Simulation summary

Q: What does HSE06-D3(BJ)//r2SCAN+rVV10 give for the etch step (*Ge)2GeF2 + HCl(g) → (*Ge)GeClF2 + *GeH (HCl breaking the Ge-Ge back bond; once the site has reacted with 1 HF) on Ge(100)-2×1 with the dangling bond of every dimer atom saturated by one H (cell area 1.28 nm²) (remark: r2SCAN+rVV10 missed its lab check on barriers)?
A: The Ea (from the adsorbed state) is 1.95 eV, the transition-state energy minus the sum of the isolated reactant energies is 1.64 eV and the energy barrier for the reverse reaction is 1.79 eV.